Computed values

compound  case  theory  remark  result
clean Ge(111)-(2×2) with adatoms  reaction InCl3(g) → InCl2* + Cl* (dissociative adsorption; InCl2 goes to the Ge rest atom and Cl to the Ge adatom) at an adatom and the nearest rest atom (bare Ge and bare Ge), 1.66 nm² simulation cell  transition-state theory on r²SCAN+rVV10  this method missed its lab check on barriers; the saddle may be that of another motion  base-10 logarithm of the rate constant (s⁻¹) at 300 °C, with the adsorbed state as the initial state 9.0; base-10 logarithm of the rate constant (s⁻¹) at 400 °C, with the adsorbed state as the initial state 9.5; base-10 logarithm of the rate constant (s⁻¹) at 500 °C, with the adsorbed state as the initial state 9.8
hydroxylated α-cristobalite SiO2(101) (single silanols, 4.9 OH/nm²)  reaction Ga-O-H* + ZrCl4 → Ga-O-ZrCl3* + HCl (next cycle's ligand exchange; following O-H* + GaMe3 → O-GaMe2* + CH4 and then O-GaMe2* + H2O → O-GaMe(OH)* + CH4 and then O-GaMe(OH)* + H2O → O-Ga(OH)2* + CH4; the grafted Ga is bonded to one O and one OH of the surface), computational cell spanning 1.63 nm^2  transition-state theory on RPBE//r²SCAN+rVV10  r2SCAN+rVV10 missed its lab check on barriers; the starting surface has a lower form  log_10 k(100 °C) for barrier crossing by the adsorbed reactant (k in s⁻¹) 2.6; log_10 k(200 °C) for barrier crossing by the adsorbed reactant (k in s⁻¹) 4.9; log_10 k(300 °C) for barrier crossing by the adsorbed reactant (k in s⁻¹) 6.3; log_10 k(400 °C) for barrier crossing by the adsorbed reactant (k in s⁻¹) 7.4
β-Si3N4(0001) with respective NH2 and NH surface densities of 6.0 and 6.0 nm⁻²  reaction Ga-N-H* + TiCl4 → Ga-N-TiCl3* + HCl (next cycle's ligand exchange; following N-H* + GaMe3 → N-GaMe2* + CH4 and then N-GaMe2* + NH3 → N-GaMe(NH2)* + CH4 and then N-GaMe(NH2)* + NH3 → N-Ga(NH2)2* + CH4; the grafted Ga is bonded to one N and one NH2 of the surface), computational cell spanning 1.50 nm^2  transition-state theory on rev-vdW-DF2//r²SCAN+rVV10  r2SCAN+rVV10 missed its lab check on barriers; a higher saddle may lie on the way; the products lie above the transition state  log_10 k(100 °C) for barrier crossing by the adsorbed reactant (k in s⁻¹) 0.5; log_10 k(200 °C) for barrier crossing by the adsorbed reactant (k in s⁻¹) 3.0; log_10 k(300 °C) for barrier crossing by the adsorbed reactant (k in s⁻¹) 4.6; log_10 k(400 °C) for barrier crossing by the adsorbed reactant (k in s⁻¹) 5.8
F/Si(100)-(2×1) with F-Si-Si-F dimers  etch step (*O)(*Si)(*SiF)SiF + HF(g) → (*O)(*Si)SiF2 + *SiHF (HF breaking the Si-Si dimer bond; O inserted in one of its back bonds), lateral cell size: 1.18 nm²  transition-state theory on rev-vdW-DF2//r²SCAN+rVV10  r2SCAN+rVV10 missed its lab check on barriers  log10 of the forward rate constant (s⁻¹) at 25 °C, starting from the adsorbed reactant -12.1; log10 of the forward rate constant (s⁻¹) at 250 °C, starting from the adsorbed reactant -1.7; log10 of the forward rate constant (s⁻¹) at 600 °C, starting from the adsorbed reactant 3.9